| Formula | Symmetry | Theory | G-modulus [GPa] | Tensile modulus [GPa] |
|---|---|---|---|---|
| La2Pt4In3 | Cmce | DFT (r2SCAN) | 32 | 88 |